DFT results

According to SG4, a sheet of HfZr2S3Se3 has an E_vac − E_VBM of 5.61 eV.